First-principles data

compound; symmetry; system; theory; CBM effective mass [m_0]; experiment
CdI2-type stannic selenide; -; -; PBE+D3(BJ); 0.26; electron mass = 0.4 m_e (single crystal, effective mass, n-type, uncertainty 0.2)
Rb4PdPtC4; C2/m; +4.5% shear deformation between [010] and [100]; PBE; 0.34; -
Cd2MgS3; P3m1; -; r²SCAN; 0.19; -
SnSiO4; P2; -2.4% biaxial strain in the (100) plane; vdW-DF-cx; 0.44; -
CsAuSe; Cmcm; biaxially strained by +0.75% in the (001) plane; PBEsol; 0.35; -
CdSn2O3; C2/m; -1.2% [010] uniaxial strain; PBE; 0.41; -
YScIn2N4; Pmm2; +0.8% [100] uniaxial strain; mBJ; 0.27; -
Na2PtH4; I4/mmm; biaxially strained by +3% in the (100) plane; PBE; 0.52; -
ordered Sc0.5In0.25Al0.25N; Cm; -; AM05; 0.51; -
La2GeBr2; R-3m; -; LDA; 0.33; -
ordered Sn1.5Ge1.5N4; Pm; biaxially strained by -1% in the (001) plane; LDA; 0.19; -
AsAl2BN4; Pm; -; PBE; 0.94; -
MgSbF5; P21/c; -; r²SCAN; 0.92; -
Ge2Bi2S5; Cm; -; r²SCAN; 0.34; -
titanium orthosilicate (TiSiO4); Cmmm; -; PBEsol; 0.82; -
10H-carborundum; P3m1; -1% [1-100] uniaxial strain; GLLB-SC; 0.48; unstrained SiC (α, wurtzite, P63mc): electron mass = 0.6 m_e